Calculated properties

Crystal  Symmetry  System  Functional  Remark  Result  observed
rhombohedral AuPd2RhMg4  R-3m, #166  -1% uniaxial strain along [0001]  DFT (r2SCAN)  without LO-TO splitting  highest Γ-point phonon frequency 307 cm-1  -
PbGeSi6  R3m  -  DFT (PBEsol)  -  C44 41.86 GPa; Hill-averaged Poisson ratio 0.251; longitudinal wave speed cL in a polycrystal 5.742 km/s; vt (polycrystal) 3.309 km/s; θD^el 388.8 K  -
PbSe  R-3m  -  PBE0  -  theoretical E_gap 1.27 eV  PbSe (phase not stated): band gap = 0.26 eV (direct, at L point)
InGa7Se6S2  P3m1  -1% uniaxial strain along [11-20]  r²SCAN+D3(BJ)  without LO-TO splitting  highest Γ-point phonon frequency 332 cm-1  -
1T-titanium(IV) sulfide  -  -  vdW-DF-cx  -  density of electronic states g(E) within roughly 0.2 eV on either side of the Fermi level 0.183 states/eV per atom; Fermi velocity averaged over the Fermi surface 2.999 10⁵ m/s  -
orthorhombic In2Ru  Fddd, #70  -  DFT-LDA  -  heat of formation 0.00 eV per atom  -
LaCo3Cu2  P6/mmm  -  DFT (r2SCAN)  doubtful: the average over energy may be far from the value at the Fermi level itself, and can even change the other way  density of electronic states g(E) within roughly 0.4 eV on either side of the Fermi level 0.604 states/eV per atom  -
NbCoP  P-62m  -  MACE-MPA-0 (machine-learned potential)  -  K0 287 GPa  -
tetragonal Ni2ZrB2  I4/mmm, #139  -  DFT (PBEsol)  -  theoretical E_gap 0.00 eV  -
rhombohedral AgCuLa2  R3m, #160  -  PET-OMat-S (machine-learned potential)  -  C11 42.55 GPa; C12 44.22 GPa; C13 40.91 GPa; C33 54.55 GPa; C44 14.08 GPa  -
tetragonal RuTi2Nb  P4/mmm, #123  -  PET-OMat-S (machine-learned potential)  -  Voigt–Reuss–Hill shear modulus 58.49 GPa; Young's modulus (Voigt–Reuss–Hill average) 156.6 GPa; C11 257.9 GPa; C12 139.2 GPa; C13 117.1 GPa; C33 206.5 GPa  -
hexagonal Ag2ZnPt  P-6m2, #187  on the lattice of PtAuAg2  DFT (r2SCAN)  -  theoretical E_gap 0.00 eV  -
hexagonal metallic rhodium  P63/mmc, #194  +2% biaxial strain in the (0001) plane, other dimensions held  GFN1-xTB (tight binding)  -  strain energy 16.81 meV/atom; mean biaxial stress (tension positive) 7.368 GPa  -
rhombohedral CrB3  R-3m, #166  -  SG4  -  density of electronic states g(E) within roughly 0.2 eV on either side of the Fermi level 0.212 states/eV per atom  -
hexagonal thallium(I) orthoborate  P63/m, #176  -  DFT (PBEsol)  without LO-TO splitting  highest Γ-point phonon frequency 1200 cm-1  -
trigonal Al2SrC2  P-3m1, #164  +2.4% biaxial strain in the (0001) plane  DFT (PBEsol)  -  V/N 14.5 Å3/atom  -
tetragonal Cu2AuSbS4  I-42m, #121  +2% uniaxial strain along [001], other dimensions held  HSEsol  doubtful  theoretical E_gap 0.46 eV  -
trigonal sodium hexafluorostannate(IV)  P-31m, #162  -  hybrid DFT (HSE06)  -  heat of formation -2.80 eV per atom  -
TaZrSi4  Cm  -  DFT (r2SCAN)  -  V/N 17.3 Å3/atom  -
tetragonal GaHg3Sr  I4mm, #107  +1.5% uniaxial strain along [100]  hybrid DFT (HSE06)  -  theoretical E_gap 0.00 eV  -
cubic triniobium germanide  Pm-3m, #221  -  PBEsol+DMFT  -  theoretical E_gap 0.00 eV  Nb3Ge (phase not stated): band gap = 0 eV (a metal, no gap)
cubic InCu4Mg  F-43m, #216  -  PET-OMat-S (machine-learned potential)  without LO-TO splitting  highest Γ-point phonon frequency 299 cm-1  -
tetragonal GaAlRu2  P4/mmm, #123  -  DFT (PBEsol)  -  longitudinal wave speed cL in a polycrystal 6.314 km/s; vt (polycrystal) 3.433 km/s; θD^el 481.7 K  -
monoclinic In2CdGeSb3As  Cm, #8  -  DFT (PBEsol)  -  mass density 5.697 g/cm³; average nearest-neighbor distance 2.608 Å; lattice parameter a 8.960 Å; unit-cell parameter b 8.962 Å; c lattice constant 7.624 Å; lattice parameter β (conventional cell) 125.5 °  -
cubic Ni4TiMg  F-43m, #216  on the lattice of MgHfNi4  DFT (PBEsol)  -  density of electronic states g(E) within roughly 0.2 eV on either side of the Fermi level 0.768 states/eV per atom; direction-averaged Drude plasma frequency 2.470 eV; ρ × λ (directional average) 19.96 10⁻¹⁶ Ω m²  -
tetragonal InAuS2  P42/m, #84  -  MN15-L  -  theoretical minimum direct band gap 3.217 eV  -
Sc4HfTiIn6  I4/mmm  +2.25% biaxial strain in the (001) plane, other dimensions held  PET-OMat-S (machine-learned potential)  -  strain energy 9.701 meV/atom; mean biaxial stress (tension positive) 3.062 GPa  -
rhombohedral AlY3N4  R3m, #160  -  hybrid DFT (HSE06)  -  theoretical E_gap 2.61 eV  -
cubic magnesium gallium selenide  Fd-3m, #227  on the lattice of MgSc2Se4  MACE-MPA-0 (machine-learned potential)  -  softest optical mode frequency at q = 0 (negative if unstable) 21.63 cm-1  -
orthorhombic NiSi2P3  Imm2, #44  -  hybrid DFT (HSE06)  -  V/N 17.1 Å3/atom  -
orthorhombic GaFe2Y2  Immm, #71  on the lattice of Y2Ru2Ga  hybrid DFT (HSE06)  -  density of electronic states g(E) within roughly 0.2 eV on either side of the Fermi level 0.437 states/eV per atom; spin polarization P close to the Fermi level -41.63 %; maximum spin magnetic moment on a single atom 2.903 Bohr magnetons  -
trigonal In2YS3  P-3m1, #164  -  DFT (r2SCAN)  -  softest optical mode frequency at q = 0 (negative if unstable) -59.10 cm-1  -